| formula | symmetry | case | method | remark | E_f [eV] |
|---|---|---|---|---|---|
| hexagonal BaPtCu | P-6m2 | neutral V_Cu defect, 24-atom simulation cell, with respect to the elemental phases | HSE06 | doubtful: it includes the strain energy of another functional's geometry | 0.5 |
| tetragonal AgCuHgSnTe4 | I-4 | neutral V_Hg defect, 32-atom simulation cell, with respect to the elemental phases | PET-OMat-S+D3(BJ) (machine-learned potential) | - | 0.9 |
| orthorhombic TiW | Pmmn | neutral V_W defect (next to 8 Ti and 6 W), in the titanium-rich limit, using a cell of 32 atoms | HSE06 | doubtful: it includes the strain energy of another functional's geometry | 5.3 |
| tetragonal Y2Ir4Ge3Si | P-4m2 | neutral V_Ir defect (site 1 of 3), 30-atom simulation cell, with respect to the elemental phases | N12 | doubtful: it includes the strain energy of another functional's geometry | 2.0 |
| orthorhombic Ba4Au3Zn | Pmm2 | neutral V_Zn defect, 32-atom simulation cell, with respect to the elemental phases | r²SCAN | - | 0.4 |
| monoclinic Hf3NbTi2C6 | C2/m | neutral Hf_Ti defect, 24-atom simulation cell, with respect to the elemental phases | r²SCAN | - | -0.2 |
| rhombohedral Sn3Si4Ge7 | R3 | neutral V_Si defect (site 1 of 2), 28-atom simulation cell, with respect to the elemental phases | revTPSS | doubtful: it includes the strain energy of another functional's geometry | 2.2 |
| orthorhombic Ti3Nb2Ru6Al | Pmm2 | neutral V_Nb defect (site 1 of 2), 24-atom simulation cell, with respect to the elemental phases | LDA | doubtful: it includes the strain energy of another functional's geometry | 3.0 |
| trigonal In3As2Sb | P-3m1 | neutral Sb_As defect, 24-atom simulation cell, with respect to the elemental phases | MS-PBEl | doubtful: it includes the strain energy of another functional's geometry | 0.4 |
| Sr2ZnGa4Al3 | P-4m2 | neutral Ga vacancy (site 3 of 3), 30-atom cell, from the pure elements | r2SCAN+SOC | doubtful: it includes the strain energy of another functional's geometry | 1.8 |
| MgMnBi2S4Br2 | C2/m | neutral Br vacancy, 30-atom cell, from the pure elements | HSE06 | not the ground state; doubtful: it includes the strain energy of another functional's geometry | 3.3 |
| ZrTiNb2N4 | P3m1 | neutral N vacancy (next to 3 Nb and 3 Zr), 32-atom cell, from the pure elements | HSE06 | doubtful: it includes the strain energy of another functional's geometry | 3.3 |